DFT results

rock-salt MgSe (Fm-3m) | a fit to the RPA's screening (on r²SCAN's bands) | inverse range of the screening 1.23 Å⁻¹
Cs3FeO3 (P63/m) | r²SCAN+rVV10 | energy of formation -1.49 eV/atom